DFT results

aqueous cleavage of the B-O bond of [BF3-OH]⁻ by HF with H3O⁺, 3 additional explicit water molecules, 1 M preassociated etchant, direct pathway without adduct formation; ωB97M-V/SMD//B3LYP-D4 (remark: this method missed its lab check; the change with temperature is unreliable); Gibbs energy barrier at 80 °C (largest rise from the reactants or any minimum reached first): 81.8 kJ/mol; log10 of the Eyring rate per bond in s⁻¹ (80 °C, 1 mol/L of preassociated etchant): 0.8
amorphous Si2N2O slab bearing NH2 (1.7 nm⁻²), OH (3.4 nm⁻²) and NH (3.4 nm⁻²), tricarbonyl(trimethylenemethane)ruthenium adsorbed on a full inhibitor layer of (dimethylamino)trimethylsilane (bound by SiMe3(NMe2) + H* → SiC3H9* + C2H7N; 2.5 per nm²), 1.18 nm² of surface per supercell; r²SCAN+rVV10 (remark: not checked against measurements; one patch of a glass that a learned potential made; the slab has a lower form); molecular adsorption energy (negative if bound): -0.48 eV
a vacancy of O at the 180° domain wall on (100) in polar orthorhombic (Pca21) HfO2, with the tetragonal pattern reversed and the polar layers in register, charge +1, defect at (0.25, 0.75, 0.25) of the non-polar parent's cell, 3-fold O site, one defect per 51 Å² of wall, wall moving with oxygen crossing the cation plane; r²SCAN on r²SCAN+rVV10 geometries (remark: not checked against measurements); barrier for the same area of wall without the defect: 0.090 eV
(111) surface of SrF2, reaction Sr* + 2 F* + CH4(g) → Sr vacancy + SrF(CH3)(g) + HF(g) at a top Sr atom (originally bonded to 7 F), periodic surface cell, 1.29 nm² in area; rev-vdW-DF2//r²SCAN+rVV10 (remark: r2SCAN+rVV10 missed its lab check on which materials etch); overall reaction energy per atom removed: 8.92 eV
2H-aluminum nitride, complex of Al-site Li and a H interstitial defect, charge 0, Cs but nearly C3v symmetry, atom: the defect's H, with 1 N and 1 Li as neighbours; r2SCAN; single-atom (Einstein) wavenumber (stiffest axis, with all other atoms held): 3432 cm-1; single-atom (Einstein) wavenumber (middle axis, with all other atoms held): 739 cm-1; single-atom (Einstein) wavenumber (softest axis, with all other atoms held): 654 cm-1
reaction Ni(iPr-amd)* + H* → Ni* + HiPr-amd* on Ni/Si-terminated NiSi(111), HiPr-amd: N,N'-diisopropylacetamidine, iPr-amd: N,N'-diisopropylacetamidinate; r²SCAN+rVV10//rev-vdW-DF2 (remark: the same calculation in rev-vdW-DF2 missed its lab check; no saddle was found on the path); energy of the proposed path's top above the separately adsorbed reactants: 2.07 eV
ordered PbZr0.5Ti0.5O3 (R3m), Ta interstitial defect; r2SCAN (remark: this charge state isn't settled); Bader charge of the Ta atom (defect charge -1): 1.30 e
non-crystalline In-Zn oxide of metal composition In:Zn = 1:3, O atom (bonded to 1 In and 3 Zn at 1.89 to 2.14 Å), no defects, quench #1; LAK on r²SCAN geometries (remark: such values missed their lab check; a learned potential made the glass); quadrupole coupling C_Q of ¹⁷O: 1.86 MHz
self-trapped holes (a peroxide at charge +2) in amorphous In-Ga-Zn oxide (In:Ga:Zn = 4:2:3), on atoms within a few Å of an O site at the top of the valence band, originally bonded to Zn at 1.93 Å, Zn at 2.02 Å, In at 2.06 Å, Fermi level at the conduction band minimum, against the perfect film; DD-PBE0 (remark: a learned potential made the glass; not checked against measurements, and a related check on crystals missed; one site in one model); formation energy (charge +2): 3.62 eV
a-Si3N4 slab terminated by NH2 (4.3 nm⁻²) and NH (4.3 nm⁻²), reaction N-H* + Ru(tmm)(CO)3 → N-Ru(CO)3(tmm·H)* (Ru(tmm)(CO)3 = tricarbonyl(trimethylenemethane)ruthenium) at a full inhibitor layer of trichloro(propyl)silane (bound by Si(nPr)Cl3 + H* → SiC3H7Cl2* + HCl; 2.6 per nm²), 1.16 nm² of surface per supercell; optB88-vdW//r²SCAN+rVV10 (remark: not checked against measurements; a higher saddle may lie on the way; from a constrained structure, not a true saddle; its edge-sharing tetrahedra may be unusually reactive; one patch of a glass that a learned potential made; the slab has a lower form); transition-state energy (relative to the separated reactants): 2.03 eV; activation barrier (from the adsorbed state): 2.86 eV; shift of the transition-state energy by the inhibitor (inhibited less uninhibited surface, each at its best site): 1.90 eV
amorphous In-Ga-Zn oxide (In:Ga:Zn = 1:3:2), Ga atom (neighbours O at 1.77, 1.80 and 1.88 Å; nearest metal Ga at 2.87 Å; 1.7 Å from the defect) at an O vacancy (charge +1; the missing O was bonded to 3 Ga; nearest metals Ga at 1.7 Å, Ga at 1.9 Å, Ga at 2.2 Å, Ga at 3.4 Å and Ga at 3.5 Å); HSE06 on r²SCAN geometries (remark: not checked against measurements; a learned potential made the glass; this method's Ga and In couplings were 30 to 70% too small in two measured radicals; the isotropic part lacks core polarization; this form is never the stable one in HSE06); isotropic ⁶⁹Ga hyperfine coupling: 384 MHz; principal ⁶⁹Ga hyperfine value (smallest in size): 345 MHz; principal ⁶⁹Ga hyperfine value (middle in size): 347 MHz; principal ⁶⁹Ga hyperfine value (largest in size): 460 MHz
Al on the Ru site at the coincidence interface between RuAl(110) and N-terminated TiN(111), most stable site, one antisite atom per 1.64 nm², matched at 13:21 surface cells, rotated by 11.3°, TiN strained by 1.7% and -1.2%; r2SCAN (remark: an idealized interface, with no sites tried inside the TiN); shortest Al-N distance from the antisite atom: 1.98 Å; shortest Al-Al distance from the antisite atom: 2.64 Å; shortest Al-Ru distance from the antisite atom: 2.71 Å; Bader charge of the Al antisite atom: 2.02 e; Voronoi volume of the Al antisite atom: 11.9 Å³